| compound | system | theory | remark | result |
|---|---|---|---|---|
| amorphous HfO2 with 6.7 OH/nm² | bis(ethylcyclopentadienyl)ruthenium adsorbed on a full inhibitor layer of acetylacetone (enol) (bound by Hacac + OH* → C5H7O2* + H2O; 3.3 per nm²), less one molecule per cell,, slab cell with a surface area of 1.19 nm² | transition-state theory on rev-vdW-DF2//r2SCAN+rVV10 | not checked against measurements; crowded by its periodic images; one patch of a glass that a learned potential made; with estimated vibrations | Arrhenius desorption activation energy of the intact molecule at 250 °C 0.59 eV; log10 of the first-order rate constant for molecular desorption in s⁻¹ at 150 °C 11.1; log10 of the first-order rate constant for molecular desorption in s⁻¹ at 250 °C 12.5 |
| clean ruthenium (0001) surface | 1-hexyne adsorbed, slab cell with a surface area of 1.01 nm² | transition-state theory on r2SCAN+rVV10 | - | Arrhenius desorption activation energy of the intact molecule at 250 °C 3.70 eV; log10 of the prefactor of molecular desorption in s⁻¹ at 250 °C 19.0; log10 of the first-order rate constant for molecular desorption in s⁻¹ at 150 °C -25.0; log10 of the first-order rate constant for molecular desorption in s⁻¹ at 250 °C -16.6; log10 of the first-order rate constant for molecular desorption in s⁻¹ at 350 °C -10.9; log10 of the first-order rate constant for molecular desorption in s⁻¹ at 450 °C -6.8 |
| clean molybdenum (110) surface | triethylaluminium adsorbed on a full inhibitor layer of aniline (bound by aniline → C6H6N* + ½ H2; 2.6 per nm²), slab cell with a surface area of 1.54 nm² | transition-state theory on rev-vdW-DF2//r2SCAN+rVV10 | not checked against measurements; with estimated vibrations | Arrhenius desorption activation energy of the intact molecule at 250 °C 0.97 eV; log10 of the first-order rate constant for molecular desorption in s⁻¹ at 150 °C 8.4; log10 of the first-order rate constant for molecular desorption in s⁻¹ at 250 °C 10.6; log10 of the first-order rate constant for molecular desorption in s⁻¹ at 350 °C 12.1 |
| amorphous Al2O3 with 7.2 OH/nm² | Mo(C6H6)2 adsorbed on a full inhibitor layer of aniline (bound by aniline + OH* → C6H6N* + H2O; 4.5 per nm²), less one molecule per cell,, slab cell with a surface area of 1.11 nm² | transition-state theory on r2SCAN+rVV10 | not checked against measurements; a structure isn't fully relaxed; one patch of a glass that a learned potential made; the slab has a lower form; with estimated vibrations | Arrhenius desorption activation energy of the intact molecule at 250 °C 0.56 eV; log10 of the prefactor of molecular desorption in s⁻¹ at 250 °C 16.4; log10 of the first-order rate constant for molecular desorption in s⁻¹ at 150 °C 9.7; log10 of the first-order rate constant for molecular desorption in s⁻¹ at 250 °C 11.0; log10 of the first-order rate constant for molecular desorption in s⁻¹ at 350 °C 11.9 |
| amorphous SiO2 with 4.1 OH per nm² | Mo(CO)6 adsorbed on a full inhibitor layer of CF3COOH (bound by CF3COOH + OH* → C2O2F3* + H2O; 3.4 per nm²), 1.45 nm² cell | transition-state theory on HSE06-D3(BJ)//r2SCAN+rVV10 | not checked against measurements; one patch of a glass that a learned potential made; the slab has a lower form; with estimated vibrations | Arrhenius desorption activation energy of the intact molecule at 250 °C 0.40 eV; log10 of the first-order rate constant for molecular desorption in s⁻¹ at 150 °C 11.6; log10 of the first-order rate constant for molecular desorption in s⁻¹ at 250 °C 12.6 |
| NH2/NH-terminated amorphous Si3N4 (4.3 NH2/nm², 4.3 NH/nm²) | tricarbonyl(trimethylenemethane)ruthenium adsorbed on a full inhibitor layer of acetic acid (bound by AcOH + NH2* → C2H3O2* + NH3; 4.3 per nm²), less one molecule per cell,, slab cell with a surface area of 1.16 nm² | transition-state theory on ωB97M-V//r2SCAN+rVV10 | not checked against measurements; one patch of a glass that a learned potential made; the slab has a lower form; with estimated vibrations | Arrhenius desorption activation energy of the intact molecule at 250 °C 0.61 eV; log10 of the first-order rate constant for molecular desorption in s⁻¹ at 150 °C 10.2; log10 of the first-order rate constant for molecular desorption in s⁻¹ at 250 °C 11.7; log10 of the first-order rate constant for molecular desorption in s⁻¹ at 350 °C 12.6 |
| clean tungsten (110) surface | tetrakis(dimethylamido)hafnium adsorbed on a full inhibitor layer of CF3COOH (bound by CF3COOH → C2OF3* + O* + ½ H2; 3.4 per nm²), less one molecule per cell,, slab cell with a surface area of 1.48 nm² | transition-state theory on rev-vdW-DF2//r2SCAN+rVV10 | not checked against measurements; the adsorbed precursor is ionized, so this holds only at about one per cell; with estimated vibrations | Arrhenius desorption activation energy of the intact molecule at 250 °C 1.15 eV; log10 of the first-order rate constant for molecular desorption in s⁻¹ at 150 °C 5.3; log10 of the first-order rate constant for molecular desorption in s⁻¹ at 250 °C 8.0; log10 of the first-order rate constant for molecular desorption in s⁻¹ at 350 °C 9.7 |
| clean copper (111) surface | tricarbonyl(2,3-dimethylbutadiene)ruthenium adsorbed on a full inhibitor layer of acetylacetone (enol) (bound by Hacac → C5H7O2* + ½ H2; 2.7 per nm²), less one molecule per cell,, slab cell with a surface area of 1.48 nm² | transition-state theory on rev-vdW-DF2//r2SCAN+rVV10 | not checked against measurements; the inhibitors move aside, over an unknown barrier; with estimated vibrations | Arrhenius desorption activation energy of the intact molecule at 250 °C 0.70 eV; log10 of the first-order rate constant for molecular desorption in s⁻¹ at 150 °C 10.1; log10 of the first-order rate constant for molecular desorption in s⁻¹ at 250 °C 11.7; log10 of the first-order rate constant for molecular desorption in s⁻¹ at 350 °C 12.8 |
| hydroxylated m-ZrO2(-111), bridging OH coverage 4.5 nm⁻² | tricarbonyl(trimethylenemethane)ruthenium adsorbed on a full inhibitor layer of butanal (bound by butanal + H* → C4H9O*; 3.0 per nm²), slab cell with a surface area of 1.33 nm² | transition-state theory on HSE06-D3(BJ)//r2SCAN+rVV10 | not checked against measurements; with estimated vibrations | Arrhenius desorption activation energy of the intact molecule at 250 °C 0.51 eV; log10 of the first-order rate constant for molecular desorption in s⁻¹ at 150 °C 11.5; log10 of the first-order rate constant for molecular desorption in s⁻¹ at 250 °C 12.6 |
| bare TiN(100) | RuO4 adsorbed on a full inhibitor layer of trichloro(propyl)silane (bound by Si(nPr)Cl3 → SiC3H7Cl2* + Cl*; 1.7 per nm²), 1.78 nm² cell | transition-state theory on r2SCAN+rVV10 | not checked against measurements; its electronic state is in doubt; with estimated vibrations | Arrhenius desorption activation energy of the intact molecule at 250 °C 6.25 eV; log10 of the prefactor of molecular desorption in s⁻¹ at 250 °C 17.8; log10 of the first-order rate constant for molecular desorption in s⁻¹ at 150 °C -56.6; log10 of the first-order rate constant for molecular desorption in s⁻¹ at 250 °C -42.4; log10 of the first-order rate constant for molecular desorption in s⁻¹ at 350 °C -32.8 |